1. ordered InSbSe1.5Te1.5, two-dimensional (2D) nanosheet: PBEsol nearest-neighbor distance averaged over all atoms 2.825 Å, geometric thickness (center to center of the outermost atoms) 6.947 Å, unit-cell edge length a 4.123 Å, b lattice parameter 6.978 Å, average of the 6 shortest interatomic distances from the In site 2.888 Å
2. iridium platinum titanium silicide (IrPt2TiSi4) in #6: PBE calculated band gap Eg 0.00 eV